Relaxed structures from a DFT study of Mo(CO)6 adsorbed on Mo(321) precovered with 6.6 CO per nm²

They can include metastable forms and reference structures, such as a clean host or a free molecule. Learned potentials proposed many of the starting structures, and made any amorphous part.

A slab (C17Mo100O17), relaxed in rev-vdW-DF2 with the first 45 atoms held:
134
Lattice="13.6343 0 0 -5.9991 12.2436 0 0 0 25" pbc="T T F"
Mo 0 0 6
Mo 2.363 1.36 6
Mo 4.727 2.721 6
Mo 7.09 4.081 6
Mo 9.453 5.442 6
Mo -1.818 6.802 6
Mo 0.545 8.162 6
Mo 2.909 9.523 6
Mo 5.272 10.883 6
Mo 9.271 0.291 6.841
Mo 11.635 1.652 6.841
Mo 0.364 3.012 6.841
Mo 2.727 4.373 6.841
Mo 5.09 5.733 6.841
Mo 7.453 7.093 6.841
Mo -3.818 8.454 6.841
Mo -1.454 9.814 6.841
Mo 0.909 11.175 6.841
Mo 4.908 0.583 7.683
Mo 7.272 1.943 7.683
Mo 9.635 3.304 7.683
Mo -1.636 4.664 7.683
Mo 0.727 6.025 7.683
Mo 3.09 7.385 7.683
Mo 5.454 8.745 7.683
Mo 7.817 10.106 7.683
Mo -3.454 11.466 7.683
Mo 0.545 0.875 8.525
Mo 2.909 2.235 8.525
Mo 5.272 3.595 8.525
Mo 7.635 4.956 8.525
Mo 9.998 6.316 8.525
Mo -1.272 7.677 8.525
Mo 1.091 9.037 8.525
Mo 3.454 10.397 8.525
Mo 5.817 11.758 8.525
Mo 9.817 1.166 9.366
Mo 12.18 2.526 9.366
Mo 0.909 3.887 9.366
Mo 3.272 5.247 9.366
Mo 5.636 6.608 9.366
Mo 7.999 7.968 9.366
Mo -3.272 9.328 9.366
Mo -0.909 10.689 9.366
Mo 1.454 12.049 9.366
Mo 3.084 0.103 10.179
Mo 5.452 1.451 10.182
Mo 7.832 2.817 10.189
Mo 10.212 4.188 10.184
Mo -1.078 5.549 10.206
Mo 1.267 6.898 10.204
Mo 3.65 8.261 10.235
Mo 5.98 9.612 10.211
Mo -5.278 10.977 10.204
Mo 12.39 0.409 11.011
Mo 1.097 1.769 11.03
Mo 5.829 4.502 11.014
Mo 8.2 5.86 11.032
Mo 3.48 3.145 11.083
Mo -3.083 7.221 11.058
Mo -0.718 8.563 11.078
Mo 1.64 9.927 11.094
Mo 4.022 11.302 11.067
Mo 7.981 0.706 11.869
Mo 10.395 2.027 11.919
Mo -0.86 3.445 11.919
Mo 1.484 4.781 11.894
Mo 3.903 6.116 11.931
Mo 6.209 7.497 11.916
Mo 8.549 8.903 11.889
Mo -2.717 10.224 11.902
Mo -0.372 11.57 11.912
Mo 8.45 3.751 12.612
Mo 3.718 1.006 12.669
Mo 6.112 2.413 12.726
Mo 10.807 5.062 12.71
Mo 1.914 7.729 12.673
Mo 6.524 10.535 12.72
Mo -4.664 11.914 12.723
Mo -0.552 6.473 12.791
Mo 4.207 9.158 12.963
Mo 2.228 10.902 13.456
Mo 4.503 12.177 13.499
Mo 12.882 1.23 13.632
Mo 4.008 3.904 13.566
Mo -2.575 8.25 13.602
Mo 1.686 2.626 13.657
Mo 6.51 5.292 13.673
Mo 8.844 6.777 13.667
Mo -0.051 9.323 13.752
Mo -0.36 4.125 14.334
Mo 1.892 5.648 14.312
Mo 6.634 8.286 14.297
C 2.271 0.69 14.436
Mo 8.489 1.605 14.381
C 4.772 1.992 14.4
Mo -2.351 11.079 14.437
Mo 5.906 0.042 14.483
Mo 10.672 3.02 14.467
C 7.101 3.417 14.454
C 0.571 7.448 14.514
Mo 8.637 9.746 14.504
C 7.345 11.596 14.455
C 9.685 5.051 14.571
Mo 4.298 6.541 14.571
O -0.095 6.315 15
C 4.395 8.657 14.972
C -1.078 2.221 15.275
Mo 2.201 8.645 15.331
C -1.873 9.111 15.261
C 1.007 10.466 15.286
C 9.196 7.78 15.361
O 2.559 0.195 15.581
O 4.963 1.588 15.594
O 7.413 2.917 15.596
C 1.706 3.242 15.593
C 6.922 5.83 15.59
O 7.648 11.154 15.63
O 9.705 4.474 15.682
C 9.661 0.715 15.77
O 5.274 8.258 15.884
C 4.266 5.075 15.964
O -1.436 3.108 16.117
O 0.591 11.334 16.165
O -1.969 9.839 16.259
O 9.143 8.413 16.401
O 10.318 0.234 16.613
O 7.144 5.951 16.725
O 1.728 3.359 16.759
C 2.078 7.247 16.786
O 4.337 4.39 16.9
C 2.818 9.674 16.976
O 1.916 6.543 17.691
O 3.095 10.182 17.965

A slab (C17Mo100O17), relaxed in rev-vdW-DF2 with the first 45 atoms held:
134
Lattice="13.6343 0 0 -5.9991 12.2436 0 0 0 25" pbc="T T F"
Mo 0 0 6
Mo 2.363 1.36 6
Mo 4.727 2.721 6
Mo 7.09 4.081 6
Mo 9.453 5.442 6
Mo -1.818 6.802 6
Mo 0.545 8.162 6
Mo 2.909 9.523 6
Mo 5.272 10.883 6
Mo 9.271 0.291 6.841
Mo 11.635 1.652 6.841
Mo 0.364 3.012 6.841
Mo 2.727 4.373 6.841
Mo 5.09 5.733 6.841
Mo 7.453 7.093 6.841
Mo -3.818 8.454 6.841
Mo -1.454 9.814 6.841
Mo 0.909 11.175 6.841
Mo 4.908 0.583 7.683
Mo 7.272 1.943 7.683
Mo 9.635 3.304 7.683
Mo -1.636 4.664 7.683
Mo 0.727 6.025 7.683
Mo 3.09 7.385 7.683
Mo 5.454 8.745 7.683
Mo 7.817 10.106 7.683
Mo -3.454 11.466 7.683
Mo 0.545 0.875 8.525
Mo 2.909 2.235 8.525
Mo 5.272 3.595 8.525
Mo 7.635 4.956 8.525
Mo 9.998 6.316 8.525
Mo -1.272 7.677 8.525
Mo 1.091 9.037 8.525
Mo 3.454 10.397 8.525
Mo 5.817 11.758 8.525
Mo 9.817 1.166 9.366
Mo 12.18 2.526 9.366
Mo 0.909 3.887 9.366
Mo 3.272 5.247 9.366
Mo 5.636 6.608 9.366
Mo 7.999 7.968 9.366
Mo -3.272 9.328 9.366
Mo -0.909 10.689 9.366
Mo 1.454 12.049 9.366
Mo 3.082 0.105 10.185
Mo 5.458 1.444 10.196
Mo 7.826 2.817 10.2
Mo 10.21 4.186 10.169
Mo -1.073 5.556 10.19
Mo 1.27 6.901 10.204
Mo 3.651 8.255 10.232
Mo 5.978 9.614 10.198
Mo -5.275 10.978 10.197
Mo 1.113 1.778 11.018
Mo 5.837 4.493 11.021
Mo 8.188 5.865 11.023
Mo -3.077 7.23 11.049
Mo 4.023 11.295 11.042
Mo 12.39 0.432 11.054
Mo 3.481 3.133 11.091
Mo -0.71 8.576 11.074
Mo 1.648 9.932 11.097
Mo 8.016 0.709 11.908
Mo 10.368 2.028 11.915
Mo -0.881 3.457 11.915
Mo 1.488 4.782 11.883
Mo 3.904 6.107 11.925
Mo 6.207 7.485 11.916
Mo 8.547 8.89 11.893
Mo -2.726 10.225 11.911
Mo -0.373 11.565 11.916
Mo 10.806 5.129 12.633
Mo 3.697 0.985 12.697
Mo 6.118 2.404 12.735
Mo 8.5 3.769 12.657
Mo 1.925 7.739 12.675
Mo 6.526 10.49 12.684
Mo -4.704 11.894 12.707
Mo -0.546 6.492 12.776
Mo 4.216 9.146 12.944
Mo 2.244 10.9 13.47
Mo 12.915 1.222 13.552
Mo 4 3.87 13.556
Mo -2.579 8.252 13.611
Mo 4.613 12.173 13.613
Mo 1.611 2.605 13.671
Mo 6.5 5.285 13.665
Mo 8.848 6.761 13.668
Mo -0.057 9.337 13.739
Mo -0.451 4.198 14.263
Mo 1.914 5.64 14.287
Mo 6.632 8.265 14.311
Mo 8.352 1.578 14.429
C 4.736 1.975 14.393
Mo 10.894 3.001 14.395
C 7.122 3.429 14.44
Mo -2.405 11.072 14.448
C 7.152 11.566 14.449
Mo 5.933 0.055 14.466
C 2.178 0.707 14.461
C 9.68 4.952 14.496
C 0.585 7.445 14.504
Mo 8.643 9.752 14.469
Mo 4.292 6.508 14.589
O -0.074 6.314 15.005
C 4.387 8.617 14.963
C 9.638 0.036 15.341
Mo 2.198 8.661 15.332
C -1.869 9.132 15.262
C 0.968 10.45 15.314
C 9.137 7.768 15.379
O 2.46 0.16 15.583
O 4.942 1.567 15.587
O 7.382 2.924 15.602
C 1.396 3.159 15.608
O 9.838 4.418 15.629
C 6.801 5.762 15.616
O 7.521 11.103 15.595
O 5.268 8.222 15.884
C 11.827 2.094 15.966
C 4.05 5.092 16.011
O 0.525 11.306 16.174
O 9.035 0.479 16.3
O -1.994 9.851 16.265
O 9.097 8.407 16.413
O 1.313 3.31 16.767
O 7.025 5.867 16.751
O 12.283 1.649 16.936
O 4.004 4.401 16.945
C 1.921 7.372 16.859
C 2.915 9.699 16.931
O 1.697 6.679 17.756
O 3.276 10.209 17.892

A slab (C17Mo100O17), relaxed in rev-vdW-DF2 with the first 45 atoms held:
134
Lattice="13.6343 0 0 -5.9991 12.2436 0 0 0 25" pbc="T T F"
Mo 0 0 6
Mo 2.363 1.36 6
Mo 4.727 2.721 6
Mo 7.09 4.081 6
Mo 9.453 5.442 6
Mo -1.818 6.802 6
Mo 0.545 8.162 6
Mo 2.909 9.523 6
Mo 5.272 10.883 6
Mo 9.271 0.291 6.841
Mo 11.635 1.652 6.841
Mo 0.364 3.012 6.841
Mo 2.727 4.373 6.841
Mo 5.09 5.733 6.841
Mo 7.453 7.093 6.841
Mo -3.818 8.454 6.841
Mo -1.454 9.814 6.841
Mo 0.909 11.175 6.841
Mo 4.908 0.583 7.683
Mo 7.272 1.943 7.683
Mo 9.635 3.304 7.683
Mo -1.636 4.664 7.683
Mo 0.727 6.025 7.683
Mo 3.09 7.385 7.683
Mo 5.454 8.745 7.683
Mo 7.817 10.106 7.683
Mo -3.454 11.466 7.683
Mo 0.545 0.875 8.525
Mo 2.909 2.235 8.525
Mo 5.272 3.595 8.525
Mo 7.635 4.956 8.525
Mo 9.998 6.316 8.525
Mo -1.272 7.677 8.525
Mo 1.091 9.037 8.525
Mo 3.454 10.397 8.525
Mo 5.817 11.758 8.525
Mo 9.817 1.166 9.366
Mo 12.18 2.526 9.366
Mo 0.909 3.887 9.366
Mo 3.272 5.247 9.366
Mo 5.636 6.608 9.366
Mo 7.999 7.968 9.366
Mo -3.272 9.328 9.366
Mo -0.909 10.689 9.366
Mo 1.454 12.049 9.366
Mo 3.103 0.112 10.214
Mo 5.471 1.472 10.196
Mo 7.826 2.819 10.201
Mo 10.174 4.174 10.17
Mo -1.085 5.526 10.176
Mo 1.275 6.892 10.204
Mo 3.632 8.248 10.188
Mo 6.002 9.607 10.151
Mo -5.25 10.995 10.208
Mo 8.179 5.864 11.049
Mo -3.104 7.192 11.005
Mo -0.72 8.544 11.017
Mo 4.015 11.297 10.992
Mo 12.397 0.428 11.052
Mo 1.116 1.783 11.103
Mo 3.468 3.16 11.074
Mo 5.816 4.532 11.081
Mo 1.639 9.942 11.107
Mo 8.029 0.684 11.939
Mo 10.41 2.042 11.921
Mo -0.886 3.401 11.929
Mo 1.493 4.8 11.909
Mo 3.876 6.181 11.919
Mo 8.586 8.871 11.896
Mo -2.669 10.215 11.897
Mo -0.328 11.576 11.928
Mo 6.218 7.533 11.95
Mo 10.759 5.051 12.639
Mo 4.244 9.191 12.644
Mo 6.568 10.515 12.624
Mo 3.75 0.972 12.695
Mo 6.05 2.39 12.672
Mo 8.406 3.681 12.704
Mo -0.569 6.415 12.694
Mo 1.878 7.754 12.712
Mo -4.65 11.861 12.806
Mo 10.473 0.003 13.541
Mo -2.581 8.112 13.491
Mo 1.639 2.561 13.595
Mo -0.186 9.259 13.581
Mo 2.262 10.69 13.626
Mo 3.961 3.987 13.696
Mo 6.358 5.413 13.711
Mo 8.723 6.727 13.678
Mo 12.977 1.055 13.812
Mo -0.421 4.057 14.349
Mo -4.63 9.776 14.339
Mo 6.248 0.224 14.404
Mo 10.842 2.916 14.415
Mo 1.919 5.709 14.35
C 0.42 7.32 14.447
Mo 6.54 8.601 14.416
C 7.283 11.284 14.399
C 2.505 0.864 14.522
Mo 8.321 1.611 14.5
C 4.988 2.311 14.527
Mo 4.183 7.114 14.463
Mo -2.269 11.032 14.472
C 7.413 3.773 14.591
C 9.939 5.228 14.589
C 3.707 9.167 14.709
O -0.25 6.171 14.906
C 0.553 10.396 15.218
C 10.329 0.838 15.287
C -2.658 8.903 15.28
C 3.078 3.723 15.5
C 8.128 7.211 15.527
O 4.807 8.966 15.528
O 7.406 10.507 15.492
O 2.794 0.352 15.635
O 5.215 1.704 15.595
C -0.374 2.498 15.552
O 10.189 4.613 15.642
C 5.695 5.374 15.619
Mo 1.74 8.602 15.599
O 7.543 3.18 15.691
O -0.319 11.158 15.914
O -0.41 1.386 16.067
O 9.991 1.716 16.137
O -3.077 9.736 16.133
C 2.773 6.949 16.44
O 2.826 3.477 16.615
O 7.798 7.49 16.629
O 5.606 5.248 16.774
C 0.36 8.104 17.035
C 2.517 9.806 17.091
O 3.016 6.311 17.401
O -0.368 7.811 17.87
O 2.887 10.505 17.918

A slab (C17Mo100O17), relaxed in rev-vdW-DF2 with the first 45 atoms held:
134
Lattice="13.6343 0 0 -5.9991 12.2436 0 0 0 25" pbc="T T F"
Mo 0 0 6
Mo 2.363 1.36 6
Mo 4.727 2.721 6
Mo 7.09 4.081 6
Mo 9.453 5.442 6
Mo -1.818 6.802 6
Mo 0.545 8.162 6
Mo 2.909 9.523 6
Mo 5.272 10.883 6
Mo 9.271 0.291 6.841
Mo 11.635 1.652 6.841
Mo 0.364 3.012 6.841
Mo 2.727 4.373 6.841
Mo 5.09 5.733 6.841
Mo 7.453 7.093 6.841
Mo -3.818 8.454 6.841
Mo -1.454 9.814 6.841
Mo 0.909 11.175 6.841
Mo 4.908 0.583 7.683
Mo 7.272 1.943 7.683
Mo 9.635 3.304 7.683
Mo -1.636 4.664 7.683
Mo 0.727 6.025 7.683
Mo 3.09 7.385 7.683
Mo 5.454 8.745 7.683
Mo 7.817 10.106 7.683
Mo -3.454 11.466 7.683
Mo 0.545 0.875 8.525
Mo 2.909 2.235 8.525
Mo 5.272 3.595 8.525
Mo 7.635 4.956 8.525
Mo 9.998 6.316 8.525
Mo -1.272 7.677 8.525
Mo 1.091 9.037 8.525
Mo 3.454 10.397 8.525
Mo 5.817 11.758 8.525
Mo 9.817 1.166 9.366
Mo 12.18 2.526 9.366
Mo 0.909 3.887 9.366
Mo 3.272 5.247 9.366
Mo 5.636 6.608 9.366
Mo 7.999 7.968 9.366
Mo -3.272 9.328 9.366
Mo -0.909 10.689 9.366
Mo 1.454 12.049 9.366
Mo 5.996 9.607 10.14
Mo 3.104 0.115 10.202
Mo 5.479 1.463 10.191
Mo 7.841 2.809 10.213
Mo 10.181 4.182 10.181
Mo -1.087 5.55 10.195
Mo 1.26 6.904 10.21
Mo 3.625 8.25 10.18
Mo -5.249 10.994 10.185
Mo 8.19 5.844 11.036
Mo 4.021 11.307 11.029
Mo 12.388 0.432 11.052
Mo 1.128 1.796 11.066
Mo 3.475 3.155 11.07
Mo 5.824 4.516 11.057
Mo -3.088 7.215 11.07
Mo -0.708 8.578 11.054
Mo 1.641 9.94 11.118
Mo -0.9 3.414 11.889
Mo 1.497 4.801 11.908
Mo 3.863 6.158 11.893
Mo 6.219 7.504 11.908
Mo 8.571 8.858 11.866
Mo -2.71 10.201 11.911
Mo -0.34 11.574 11.922
Mo 8.027 0.664 11.965
Mo 10.404 1.997 11.975
Mo 6.061 2.394 12.65
Mo 4.247 9.149 12.642
Mo 6.556 10.477 12.579
Mo 3.748 1.021 12.691
Mo 8.418 3.688 12.717
Mo 10.764 5.014 12.665
Mo -0.584 6.47 12.737
Mo 1.86 7.768 12.737
Mo -4.686 11.889 12.728
Mo 12.965 1.167 13.54
Mo -2.536 8.099 13.526
Mo 1.581 2.594 13.579
Mo 2.339 10.73 13.599
Mo 3.972 3.947 13.682
Mo 6.371 5.397 13.661
Mo 8.778 6.716 13.681
Mo -0.159 9.415 13.68
Mo 4.633 12.185 13.741
Mo -0.435 4.083 14.315
Mo 1.897 5.69 14.315
Mo 6.518 8.494 14.321
Mo -4.764 9.752 14.309
C 2.36 0.752 14.423
C 4.84 2.117 14.447
Mo -2.433 10.974 14.409
C 7.376 11.23 14.408
Mo 6.106 0.152 14.457
Mo 8.273 1.65 14.47
Mo 10.849 2.916 14.471
Mo 4.199 7.043 14.488
C 0.466 7.396 14.503
C 7.18 3.696 14.556
C 9.878 5.18 14.619
C 3.768 9.154 14.719
O -0.22 6.247 14.921
O 6.593 12.033 15.13
C 10.078 0.878 15.344
C 8.431 7.752 15.3
C 0.829 10.478 15.394
C 3.1 3.709 15.49
O 4.883 8.963 15.509
C -2.279 9.28 15.472
O 2.565 0.232 15.569
O 5.051 1.588 15.581
O 7.283 3.08 15.647
C 5.993 5.728 15.637
Mo 1.819 8.665 15.559
O 10.104 4.572 15.68
C -0.501 2.944 15.996
O -2.242 8.184 15.991
O 9.81 1.801 16.173
O 8.077 8.578 16.175
O 0.359 11.384 16.204
C 3.236 6.708 16.315
O 2.82 3.464 16.598
O 6.09 5.718 16.8
O -0.509 2.343 16.992
C 0.726 7.881 17.111
C 2.683 9.662 17.15
O 3.212 6.245 17.395
O 0.182 7.435 18.015
O 3.086 10.26 18.038
